Relaxed structures from a DFT study of the Te vacancy at the Te core of the 30° Shockley partial in CdTe (F-43m)

They can include metastable forms and reference structures, such as a clean host or a free molecule. Learned potentials proposed many of the starting structures, and made any amorphous part.

The defect in the dipole's cell (Cd288Te287, charge +3, net moment 1 μB), relaxed in r2SCAN:
575
Lattice="24.8616 -22.7179 1.0841 23.4425 22.7179 -1.3517 0 0 18.5481" pbc="T T T"
Te 14.402 10.83 -0.66
Cd 33.172 11.833 -0.672
Te 30.512 10.869 -0.555
Te 19.806 7.059 -0.482
Te 27.881 7.075 -0.453
Cd 30.54 8.038 -0.53
Te 22.469 10.84 -0.484
Cd 17.088 11.77 -0.547
Cd 25.146 11.787 -0.488
Te 17.118 14.627 -0.546
Te 25.156 14.63 -0.463
Cd 19.809 15.559 -0.469
Cd 27.827 15.584 -0.516
Cd 27.956 4.243 -0.356
Cd 22.489 7.998 -0.444
Te 19.876 18.409 -0.386
Te 27.87 18.428 -0.418
Cd 22.565 19.373 -0.368
Te 30.867 -0.513 -0.134
Cd 25.503 0.46 -0.143
Cd 33.48 0.511 -0.136
Cd 31.098 -3.351 0.104
Te 33.914 -8.045 0.244
Te 36.617 -4.206 0.203
Cd 36.594 -7.088 0.325
Cd 15.12 -3.293 0.292
Cd 12.434 -7.203 0.536
Te 12.453 -4.367 0.529
Cd 39.326 -3.379 0.61
Te 9.731 -8.055 0.728
Cd 7.089 -3.345 0.808
Te 39.596 -0.503 0.917
Te 47.605 -0.501 0.87
Cd 44.951 0.47 0.924
Te 7.308 -0.493 0.995
Cd 4.625 0.482 1.086
Te 4.907 3.31 1.345
Cd 39.956 4.372 1.325
Cd 7.605 4.271 1.363
Te 39.932 7.176 1.404
Te 7.667 7.101 1.465
Cd 37.231 0.756 1.57
Te 37.255 3.511 1.639
Cd 10.384 7.967 1.595
Cd 34.536 8.11 1.625
Te 34.53 10.928 1.638
Cd 13.066 11.801 1.647
Te 13.11 3.186 1.657
Te 15.758 7.051 1.748
Cd 15.806 4.215 1.813
Te 31.898 7.106 1.786
Cd 18.452 7.988 1.833
Te 18.438 10.836 1.78
Te 26.487 10.844 1.83
Cd 21.122 11.775 1.833
Cd 29.157 11.783 1.771
Te 21.146 14.623 1.85
Te 29.134 14.622 1.804
Te 21.253 3.292 1.941
Cd 31.934 4.283 1.87
Te 23.849 7.065 1.879
Cd 26.521 8.007 1.864
Cd 23.826 15.573 1.861
Te 23.885 18.418 1.946
Cd 26.553 19.399 1.91
Cd 14.063 0.56 2.005
Te 29.306 3.285 1.969
Cd 23.931 4.229 1.974
Te 18.798 -0.486 2.201
Te 26.858 -0.497 2.181
Te 34.864 -0.503 2.195
Cd 21.471 0.468 2.163
Cd 29.513 0.46 2.169
Cd 24.406 -18.444 2.447
Te 24.375 -4.261 2.363
Te 32.492 -4.268 2.437
Cd 19.045 -3.306 2.416
Cd 27.05 -3.331 2.364
Te 21.726 -19.42 2.515
Te 24.475 -15.61 2.528
Cd 27.156 -14.659 2.508
Te 27.178 -11.82 2.522
Cd 29.861 -10.883 2.542
Te 21.784 -8.032 2.523
Te 29.85 -8.037 2.49
Cd 24.46 -7.097 2.472
Cd 35.181 -3.369 2.485
Cd 19.176 -14.621 2.619
Te 35.252 -11.89 2.639
Cd 21.826 -10.864 2.559
Cd 32.538 -7.127 2.55
Te 16.395 -4.313 2.579
Te 19.146 -11.8 2.654
Te 37.942 -8.051 2.658
Cd 16.422 -7.149 2.651
Cd 13.769 -10.877 2.838
Te 13.742 -8.048 2.893
Cd 40.638 -7.149 2.853
Te 40.696 -4.285 2.927
Cd 11.092 -4.081 2.899
Cd 43.408 -3.363 3.018
Cd 8.351 -7.176 3.055
Te 8.345 -4.316 3.147
Te 43.601 -0.515 3.23
Cd 40.987 0.515 3.24
Te 3.303 -0.48 3.41
Cd 8.052 0.716 3.385
Cd 0.636 0.481 3.459
Te 41.191 3.318 3.627
Te 9.007 3.312 3.692
Cd 38.59 8.106 3.734
Te 11.713 6.992 3.941
Te 35.903 7.208 3.935
Cd 11.815 4.139 3.987
Cd 35.857 4.41 3.971
Te 14.402 10.839 3.981
Cd 33.176 11.841 3.967
Cd 14.397 7.98 4.061
Cd 30.541 8.042 4.108
Te 30.516 10.873 4.085
Cd 17.09 11.776 4.092
Te 17.118 14.632 4.091
Cd 27.824 15.579 4.14
Te 17.194 3.277 4.167
Te 33.285 3.317 4.195
Te 19.813 7.059 4.16
Te 27.883 7.076 4.182
Cd 22.495 7.999 4.195
Te 22.471 10.841 4.153
Cd 25.147 11.786 4.152
Te 25.154 14.628 4.177
Cd 19.81 15.562 4.169
Te 27.861 18.423 4.217
Te 25.297 3.289 4.301
Cd 19.886 4.217 4.251
Cd 27.956 4.245 4.279
Te 19.876 18.412 4.252
Cd 22.564 19.375 4.273
Te 14.706 -0.53 4.507
Te 22.842 -0.488 4.476
Te 30.866 -0.512 4.502
Cd 17.408 0.454 4.501
Cd 25.505 0.462 4.484
Cd 33.479 0.511 4.501
Cd 28.414 -18.447 4.744
Te 20.361 -4.262 4.74
Te 28.417 -4.267 4.693
Cd 23.03 -3.318 4.678
Cd 31.098 -3.35 4.739
Te 25.728 -19.407 4.759
Cd 20.433 -18.436 4.841
Te 28.495 -15.61 4.821
Cd 25.835 -10.876 4.838
Te 25.808 -8.037 4.794
Cd 20.442 -7.096 4.842
Cd 28.487 -7.109 4.802
Te 36.618 -4.207 4.838
Te 20.473 -15.607 4.929
Cd 23.152 -14.651 4.851
Cd 31.179 -14.658 4.86
Te 23.156 -11.817 4.875
Te 31.216 -11.817 4.863
Cd 33.914 -10.911 4.945
Te 33.916 -8.049 4.876
Cd 15.036 -3.361 4.852
Cd 17.808 -10.874 4.984
Te 17.772 -8.047 4.968
Cd 36.596 -7.088 4.959
Te 15.125 -11.793 5.141
Cd 12.414 -7.132 5.248
Cd 39.328 -3.38 5.246
Te 12.381 -4.278 5.324
Te 9.729 -8.046 5.362
Cd 7.085 -3.36 5.533
Te 47.602 -0.499 5.5
Te 39.598 -0.503 5.553
Cd 44.948 0.47 5.557
Te 7.249 -0.512 5.73
Cd 4.584 0.491 5.766
Te 4.904 3.317 5.971
Cd 7.604 4.275 6.006
Cd 39.956 4.374 5.96
Te 39.932 7.178 6.039
Te 7.665 7.11 6.091
Cd 37.233 0.756 6.206
Te 13.159 3.266 6.35
Te 37.255 3.512 6.276
Cd 10.378 7.986 6.254
Cd 34.536 8.116 6.263
Te 34.531 10.932 6.277
Cd 13.066 11.814 6.287
Te 15.773 7.065 6.393
Te 31.898 7.107 6.423
Te 18.445 10.851 6.417
Cd 29.163 11.799 6.41
Te 29.158 14.635 6.445
Cd 15.86 4.221 6.487
Cd 31.934 4.284 6.507
Te 23.86 7.072 6.517
Cd 18.461 8.005 6.471
Cd 26.531 8.015 6.5
Te 26.495 10.851 6.467
Cd 21.131 11.783 6.471
Te 21.149 14.63 6.488
Cd 23.828 15.578 6.502
Te 21.268 3.299 6.583
Te 29.305 3.286 6.604
Cd 23.943 4.237 6.611
Te 23.888 18.422 6.585
Cd 26.561 19.391 6.56
Te 18.824 -0.484 6.789
Te 26.853 -0.495 6.815
Te 34.865 -0.502 6.831
Cd 13.33 0.462 6.791
Cd 21.489 0.472 6.771
Cd 29.509 0.46 6.805
Te 24.377 -4.26 7.003
Cd 19.001 -3.311 7.043
Cd 27.052 -3.328 7.001
Cd 24.403 -18.443 7.081
Cd 27.156 -14.657 7.139
Te 29.852 -8.036 7.125
Cd 24.461 -7.096 7.111
Te 32.492 -4.265 7.072
Cd 35.183 -3.369 7.12
Te 21.724 -19.42 7.15
Te 24.476 -15.61 7.162
Te 27.18 -11.818 7.156
Cd 21.829 -10.862 7.198
Cd 29.862 -10.881 7.177
Te 21.784 -8.03 7.162
Cd 32.539 -7.124 7.181
Te 16.342 -4.271 7.193
Cd 19.178 -14.623 7.258
Te 35.251 -11.872 7.275
Te 19.15 -11.802 7.296
Te 37.943 -8.04 7.295
Cd 16.424 -7.1 7.281
Cd 13.771 -10.876 7.47
Te 13.758 -8.05 7.536
Cd 40.641 -7.143 7.491
Te 40.697 -4.28 7.565
Cd 10.998 -3.262 7.65
Cd 8.386 -7.151 7.704
Cd 43.41 -3.36 7.657
Te 8.386 -4.318 7.816
Te 43.606 -0.513 7.869
Cd 40.989 0.514 7.876
Cd 8.621 0.567 8.013
Te 3.27 -0.484 8.067
Cd 0.611 0.486 8.1
Te 11.144 -0.549 8.159
Te 41.193 3.317 8.261
Te 8.961 3.364 8.337
Cd 38.591 8.108 8.37
Cd 11.716 4.164 8.618
Cd 35.858 4.411 8.607
Te 11.719 7.03 8.585
Te 35.904 7.21 8.571
Te 14.408 10.857 8.618
Cd 33.175 11.839 8.609
Cd 14.402 8 8.699
Cd 30.542 8.043 8.746
Te 30.516 10.873 8.722
Cd 17.096 11.786 8.731
Te 17.123 14.641 8.729
Te 17.245 3.296 8.824
Te 33.285 3.318 8.832
Te 19.832 7.085 8.796
Te 27.885 7.078 8.821
Cd 22.514 8.017 8.833
Te 22.483 10.857 8.791
Cd 25.159 11.8 8.789
Te 25.169 14.641 8.814
Cd 19.814 15.568 8.808
Cd 27.84 15.599 8.773
Te 25.301 3.291 8.94
Cd 19.919 4.249 8.896
Cd 27.959 4.246 8.917
Te 19.879 18.417 8.89
Te 27.888 18.439 8.863
Cd 22.568 19.379 8.912
Te 14.938 -0.523 9.049
Te 22.833 -0.481 9.108
Te 30.866 -0.512 9.137
Cd 17.56 0.478 9.14
Cd 25.498 0.462 9.119
Cd 33.479 0.512 9.137
Te 28.419 -4.266 9.33
Cd 23.018 -3.311 9.309
Te 25.724 -19.403 9.392
Cd 28.412 -18.438 9.372
Te 25.811 -8.038 9.43
Cd 28.491 -7.109 9.439
Te 20.348 -4.254 9.362
Cd 31.1 -3.351 9.377
Cd 20.435 -18.437 9.478
Te 28.493 -15.602 9.454
Cd 23.157 -14.653 9.488
Cd 31.179 -14.658 9.493
Te 23.16 -11.819 9.511
Te 31.216 -11.813 9.499
Cd 25.84 -10.877 9.476
Te 33.914 -8.033 9.512
Cd 20.436 -7.087 9.478
Te 36.619 -4.201 9.476
Cd 15.001 -3.318 9.527
Te 20.478 -15.608 9.566
Cd 17.805 -10.86 9.616
Cd 33.908 -10.891 9.577
Te 17.766 -8.033 9.595
Cd 36.597 -7.082 9.598
Te 15.126 -11.792 9.775
Cd 12.408 -7.116 9.87
Te 12.374 -4.302 9.914
Cd 39.328 -3.376 9.884
Te 9.735 -8.055 10.009
Cd 7.105 -3.281 10.144
Te 39.598 -0.5 10.19
Te 47.601 -0.496 10.151
Cd 44.947 0.472 10.2
Te 7.235 -0.444 10.29
Cd 4.586 0.517 10.393
Te 4.88 3.34 10.611
Cd 7.58 4.291 10.646
Cd 39.958 4.369 10.596
Te 7.658 7.129 10.734
Te 39.935 7.173 10.671
Cd 37.231 0.756 10.842
Te 13.139 3.234 10.939
Te 37.255 3.511 10.912
Cd 10.361 8.03 10.87
Cd 34.538 8.112 10.901
Te 34.535 10.927 10.915
Cd 13.071 11.819 10.927
Te 15.776 7.069 11.025
Cd 29.172 11.816 11.045
Cd 15.81 4.221 11.093
Cd 31.934 4.284 11.144
Te 31.899 7.107 11.061
Cd 18.462 8.006 11.105
Cd 26.537 8.025 11.138
Te 18.448 10.854 11.055
Te 26.504 10.862 11.105
Cd 21.133 11.788 11.107
Te 21.155 14.634 11.125
Te 29.176 14.652 11.079
Cd 23.835 15.583 11.136
Te 21.285 3.305 11.227
Te 29.306 3.286 11.243
Te 23.866 7.081 11.157
Te 23.894 18.427 11.223
Cd 26.567 19.4 11.188
Cd 13.531 0.398 11.276
Cd 23.956 4.246 11.252
Te 26.855 -0.495 11.447
Cd 21.521 0.479 11.43
Cd 29.511 0.46 11.44
Te 18.865 -0.48 11.473
Te 34.863 -0.501 11.467
Te 24.374 -4.259 11.632
Cd 27.049 -3.328 11.636
Cd 24.406 -18.442 11.718
Cd 24.461 -7.095 11.744
Te 32.492 -4.266 11.711
Cd 19.01 -3.31 11.681
Te 21.725 -19.418 11.789
Te 24.479 -15.609 11.802
Cd 27.162 -14.657 11.78
Te 27.183 -11.818 11.796
Cd 21.83 -10.863 11.831
Cd 29.867 -10.883 11.817
Te 21.786 -8.031 11.792
Te 29.852 -8.037 11.765
Cd 32.539 -7.125 11.825
Te 16.357 -4.275 11.829
Cd 35.182 -3.368 11.758
Cd 19.18 -14.621 11.891
Te 19.15 -11.8 11.924
Te 35.247 -11.837 11.911
Te 37.945 -8.034 11.934
Cd 16.423 -7.098 11.919
Cd 13.773 -10.875 12.106
Cd 40.643 -7.14 12.13
Te 13.761 -8.054 12.159
Te 40.698 -4.277 12.203
Cd 8.396 -7.096 12.327
Cd 43.41 -3.358 12.295
Cd 11.112 -3.29 12.266
Te 8.441 -4.265 12.421
Te 43.602 -0.511 12.509
Cd 40.987 0.517 12.516
Te 11.17 -0.482 12.597
Cd 8.552 0.558 12.598
Te 3.291 -0.476 12.707
Cd 0.629 0.486 12.746
Te 41.193 3.321 12.901
Te 8.957 3.353 12.955
Cd 38.594 8.094 13.003
Cd 11.71 4.223 13.182
Cd 35.857 4.407 13.244
Te 11.707 7.069 13.196
Te 35.905 7.205 13.209
Cd 33.176 11.846 13.239
Cd 14.404 7.99 13.333
Te 14.409 10.85 13.256
Te 17.23 3.303 13.434
Te 19.824 7.083 13.435
Cd 30.543 8.046 13.381
Te 22.48 10.856 13.428
Te 30.517 10.877 13.359
Cd 17.095 11.783 13.369
Cd 25.157 11.8 13.424
Te 17.123 14.638 13.367
Cd 19.814 15.566 13.444
Cd 27.843 15.6 13.401
Te 33.285 3.315 13.469
Cd 19.91 4.247 13.526
Te 27.886 7.081 13.459
Cd 22.507 8.016 13.47
Te 25.171 14.642 13.45
Te 19.878 18.415 13.527
Te 27.899 18.441 13.49
Cd 22.567 19.378 13.547
Te 25.305 3.293 13.583
Cd 27.962 4.249 13.556
Te 14.904 -0.5 13.726
Te 22.863 -0.485 13.757
Te 30.862 -0.513 13.775
Cd 17.534 0.501 13.786
Cd 25.524 0.466 13.761
Cd 33.476 0.51 13.774
Cd 23.027 -3.316 13.947
Te 25.722 -19.402 14.034
Cd 28.406 -18.433 14.018
Te 20.362 -4.264 13.996
Te 28.416 -4.267 13.965
Cd 31.097 -3.351 14.014
Cd 20.436 -18.434 14.116
Te 28.496 -15.597 14.101
Cd 23.157 -14.651 14.126
Cd 31.186 -14.655 14.143
Te 23.158 -11.816 14.149
Te 31.217 -11.812 14.144
Cd 25.839 -10.877 14.114
Te 25.807 -8.037 14.068
Cd 20.443 -7.095 14.112
Cd 28.488 -7.11 14.076
Te 36.618 -4.201 14.114
Cd 15.028 -3.288 14.148
Te 20.476 -15.605 14.203
Cd 33.912 -10.899 14.234
Te 17.774 -8.043 14.226
Te 33.915 -8.038 14.156
Cd 36.596 -7.082 14.237
Cd 17.809 -10.869 14.25
Te 15.132 -11.808 14.403
Cd 12.409 -7.126 14.484
Cd 39.328 -3.377 14.522
Te 9.732 -8.046 14.633
Te 12.404 -4.304 14.562
Cd 7.122 -3.296 14.739
Te 39.597 -0.501 14.828
Te 47.601 -0.497 14.787
Cd 44.948 0.473 14.838
Te 7.293 -0.46 14.939
Cd 4.632 0.508 15.024
Cd 12.523 0.348 15.052
Te 4.893 3.332 15.247
Cd 39.957 4.373 15.236
Cd 7.597 4.272 15.27
Te 39.932 7.177 15.316
Te 7.668 7.109 15.379
Cd 37.231 0.755 15.481
Te 13.055 3.175 15.473
Te 37.255 3.511 15.55
Cd 10.382 7.982 15.535
Cd 34.535 8.11 15.536
Te 34.53 10.926 15.548
Cd 13.065 11.811 15.562
Cd 15.768 4.12 15.716
Te 15.744 6.993 15.656
Te 31.897 7.104 15.696
Cd 18.422 7.97 15.74
Te 18.433 10.824 15.69
Te 26.498 10.857 15.742
Cd 21.116 11.77 15.744
Cd 29.166 11.809 15.68
Te 29.171 14.647 15.714
Cd 31.935 4.282 15.781
Te 23.86 7.076 15.793
Cd 26.532 8.02 15.775
Te 21.146 14.619 15.761
Cd 23.824 15.573 15.769
Cd 26.565 19.389 15.811
Te 21.269 3.301 15.863
Te 29.306 3.284 15.881
Cd 23.945 4.241 15.89
Te 23.891 18.418 15.857
Te 18.882 -0.495 16.082
Te 26.856 -0.496 16.097
Te 34.863 -0.502 16.104
Cd 21.538 0.48 16.065
Cd 29.511 0.458 16.082
Te 24.376 -4.26 16.274
Te 32.491 -4.266 16.348
Cd 19.01 -3.329 16.306
Cd 27.051 -3.329 16.274
Te 21.726 -19.417 16.428
Cd 24.407 -18.443 16.362
Te 24.477 -15.609 16.441
Cd 27.159 -14.658 16.422
Te 27.18 -11.819 16.435
Te 21.781 -8.029 16.436
Te 29.851 -8.037 16.402
Cd 24.459 -7.097 16.384
Cd 35.18 -3.369 16.396
Cd 19.177 -14.622 16.53
Cd 21.828 -10.861 16.47
Cd 29.863 -10.883 16.458
Cd 16.434 -7.108 16.545
Cd 32.537 -7.125 16.463
Te 16.359 -4.287 16.462
Te 35.251 -11.874 16.56
Te 19.149 -11.8 16.565
Te 37.943 -8.042 16.571
Cd 13.778 -10.91 16.732
Te 13.775 -8.088 16.761
Cd 40.64 -7.145 16.767
Te 40.696 -4.281 16.839
Cd 11.05 -3.251 16.833
Cd 43.408 -3.361 16.931
Cd 8.398 -7.125 16.962
Te 8.421 -4.287 17.047
Te 43.602 -0.513 17.145
Cd 8.695 0.493 17.224
Cd 40.987 0.515 17.154
Te 3.296 -0.487 17.322
Te 11.304 -0.53 17.384
Cd 0.633 0.484 17.377
Te 41.192 3.319 17.539
Te 8.945 3.303 17.599
Cd 38.591 8.106 17.647
Cd 11.7 4.08 17.771
Te 35.904 7.208 17.845
Cd 35.858 4.41 17.881
Te 11.724 6.958 17.85
Cd 14.394 7.97 17.95
Te 17.187 3.249 18.076
Te 33.286 3.316 18.107
Te 14.872 -0.586 18.21
Te 25.297 3.288 18.217
Cd 19.866 4.219 18.157
Te 22.837 -0.485 18.412
Cd 17.504 0.418 18.371
Te 20.355 -4.257 18.639
Te 28.417 -4.267 18.604
Cd 23.025 -3.317 18.584
Te 25.732 -19.405 18.674
Cd 28.421 -18.447 18.658
Te 28.496 -15.609 18.739
Te 25.808 -8.038 18.705
Cd 28.487 -7.109 18.713
Cd 20.434 -18.435 18.754
Te 20.474 -15.607 18.841
Cd 23.154 -14.652 18.763
Cd 31.182 -14.666 18.774
Te 23.156 -11.818 18.786
Te 31.216 -11.821 18.78
Cd 25.836 -10.877 18.751
Cd 20.438 -7.09 18.757
Cd 17.805 -10.869 18.888
Cd 33.911 -10.906 18.865
Te 17.766 -8.041 18.868
Te 15.123 -11.793 19.056
